NbZr3HfN5 in No. 107, F substitutional on N (next to 4 Hf, 1 Nb and 1 Zr), 1 in 25
functional: r2SCAN+D3(BJ)+SOC
electronic density of states near the Fermi level (within about 0.4 eV): 0.297 states/eV per atom

A15 SnMo3 in No. 223
functional: r2SCAN+rVV10+SOC
electronic density of states near the Fermi level (within about 0.4 eV): 0.553 states/eV per atom

Sn3MgCa4 in No. 15, neutral Mg vacancy, 32-atom cell
functional: LDA
electronic density of states near the Fermi level (within about 0.4 eV): 0.688 states/eV per atom

Os3As2 in No. 164
functional: r2SCAN+SOC
electronic density of states near the Fermi level (within about 0.4 eV): 0.679 states/eV per atom

CrVTaC2 in No. 160
functional: HISS
electronic density of states near the Fermi level (within about 0.4 eV): 0.473 states/eV per atom

CuPdPt2Sc4 in No. 166, Ga substitutional on Pt, 1 in 8
functional: r2SCAN+rVV10+SOC
electronic density of states near the Fermi level (within about 0.4 eV): 0.571 states/eV per atom

Al6PtSr in No. 123
functional: PBEsol
remark: doubtful
electronic density of states near the Fermi level (within about 0.4 eV): 0.278 states/eV per atom

WNb5CN5 in No. 8, neutral N vacancy (site 3 of 5), 36-atom cell
functional: r2SCAN+D3(BJ)
electronic density of states near the Fermi level (within about 0.4 eV): 0.239 states/eV per atom

Hf5Ge3 in No. 193, Sc substitutional on Hf (8-fold site), 1 in 20
functional: HISS
electronic density of states near the Fermi level (within about 0.4 eV): 0.353 states/eV per atom

PdLa2Si3 in No. 191
functional: HSEsol
electronic density of states near the Fermi level (within about 0.4 eV): 0.350 states/eV per atom

AlPtMg in No. 62, neutral Mg vacancy, 24-atom cell
functional: vdW-DF-cx
electronic density of states near the Fermi level (within about 0.4 eV): 0.362 states/eV per atom

InLi3Ru8Nb4 in No. 221
functional: revTPSS
electronic density of states near the Fermi level (within about 0.4 eV): 0.841 states/eV per atom

Ir2Cr in No. 189, neutral Ir-on-Cr antisite (site 2 of 2), 27-atom cell
functional: r2SCAN+rVV10
electronic density of states near the Fermi level (within about 0.4 eV): 0.882 states/eV per atom

Nb2SiSTe in No. 156
functional: LDA
electronic density of states near the Fermi level (within about 0.4 eV): 0.401 states/eV per atom

Sr5As3 in No. 193, Ge substitutional on As, 1 in 12
functional: BEEF-vdW
electronic density of states near the Fermi level (within about 0.4 eV): 0.258 states/eV per atom

BiFeO4 in No. 109
functional: BEEF-vdW
remark: doubtful: the result may owe much to the strain of another method's geometry
electronic density of states near the Fermi level (within about 0.4 eV): 0.321 states/eV per atom
spin polarization around the Fermi energy: -23.74 %
highest spin magnetic moment among all atomic sites: 2.772 Bohr magnetons

Bi2La4AsTe in No. 10
functional: HSE06
electronic density of states near the Fermi level (within about 0.4 eV): 0.278 states/eV per atom

GaAu4La2Si3 in No. 115, Pb substitutional on Si (4-fold site), 1 in 12
functional: WC
electronic density of states near the Fermi level (within about 0.4 eV): 0.369 states/eV per atom

Sr2Pd4As3 in I-4m2
functional: r2SCAN
electronic density of states near the Fermi level (within about 0.4 eV): 0.397 states/eV per atom

RhIrHfSc in No. 216, Ag substitutional on Rh, 1 in 8
functional: SOGGA
electronic density of states near the Fermi level (within about 0.4 eV): 0.620 states/eV per atom

CuY8Se7 in No. 139, Te substitutional on Se (site 2 of 2), 1 in 14
functional: PBEsol
electronic density of states near the Fermi level (within about 0.4 eV): 0.484 states/eV per atom

Sn4In3 in No. 139, Ga substitutional on In (next to 8 In and 4 Sn), 1 in 15
functional: HSE06
electronic density of states near the Fermi level (within about 0.4 eV): 0.449 states/eV per atom

Ni3PtZr2Si4 in No. 115, neutral Zr vacancy, 40-atom cell
functional: r2SCAN
electronic density of states near the Fermi level (within about 0.4 eV): 0.420 states/eV per atom

CaNi2RuO6 in R3, neutral He interstitial, 40-atom cell
functional: TM
remark: doubtful: the cells may be in different spin or electronic states, so their differences needn't come from the stated change
electronic density of states near the Fermi level (within about 0.4 eV): 0.391 states/eV per atom
spin polarization around the Fermi energy: -8.55 %
total spin moment ms of the cell: 18.17 Bohr magnetons

TaAu4 in C2/m, neutral H interstitial, 30-atom cell
functional: LDA
electronic density of states near the Fermi level (within about 0.4 eV): 0.600 states/eV per atom

Cu2Pd6Ge in No. 189, neutral O interstitial, 27-atom cell
functional: r2SCAN
electronic density of states near the Fermi level (within about 0.4 eV): 0.551 states/eV per atom

PdIr2Zr in No. 123
functional: r2SCAN+SOC
electronic density of states near the Fermi level (within about 0.4 eV): 0.656 states/eV per atom

V5S4 in No. 87, I substitutional on S, 1 in 12
functional: PBEsol
electronic density of states near the Fermi level (within about 0.4 eV): 0.669 states/eV per atom

AlCu4Ti3 in No. 25, Ge substitutional on Al, 1 in 4
functional: PBEsol
electronic density of states near the Fermi level (within about 0.4 eV): 0.633 states/eV per atom

FeMo4Ta5 in No. 123
functional: PBEsol
electronic density of states near the Fermi level (within about 0.4 eV): 0.675 states/eV per atom
spin polarization around the Fermi energy: 6.51 %
highest spin magnetic moment among all atomic sites: 0.942 Bohr magnetons

Ti6IrGe2 in P-62m, neutral Ge vacancy, 27-atom cell
functional: r2SCAN
electronic density of states near the Fermi level (within about 0.4 eV): 1.092 states/eV per atom

hexagonal SnFe3, Si substitutional on Sn, 25% Si
functional: LDA (VWN)
electronic density of states near the Fermi level (within about 0.4 eV): 0.921 states/eV per atom
spin polarization around the Fermi energy: -33.95 %
total spin moment ms of the cell: 26.14 Bohr magnetons
highest spin magnetic moment among all atomic sites: 2.238 Bohr magnetons